r2SCAN on r2SCAN+rVV10 geometries predicts that a surface Ru atom (bonded to 9 Ru, and to Cl and Mo of the adsorbate; 0.1 Å above the adsorbate-free surface's top heavy atom) beside the adsorbed product of the step MoO2Cl2 → MoOCl2* + O* on bare Ru(0001) (coverage 0.99 per nm²) (remark: the product may have lower forms) has a Bader charge of Ru (ground state) of 0.00 e and a Bader charge of Ru (with the core hole, counting its charge) of -0.27 e. r2SCAN on r2SCAN+rVV10 geometries gives a surface Ru atom (bonded to 6 Al and 4 Ru, and to C of the adsorbate; 0.1 Å above the adsorbate-free surface's top heavy atom; one of 2 alike) beside reacted InMe3 (split into CH3In (on Al and Ru) and 2 × CH3 (on Al and Ru)) on pristine RuAl(110) (at a coverage of 1.00/nm²) (remark: other products may be lower) a Bader charge of Ru (ground state) of -1.55 e, a Bader charge of Ru (with the core hole, counting its charge) of -1.41 e and a range of the initial-state Ru 3d5/2 shifts over the like atoms (highest less lowest) of 0.13 eV.